First-principles data

Co1 Mo2 Ni3 Si6 (space group Pm) was studied in WC (remark: doubtful: it includes the strain energy of another functional's geometry), where its mixing energy relative to MoNi$_{2}$Si$_{3}$ and MoCo$_{2}$Si$_{3}$ in the R3m structure equals 8.484 meV per atom.